Calculated properties

vdW-DF2 run on tetragonal SrZrAg2 (P4/mmm, no. 123) finished: volume = 26.1 Å³ per atom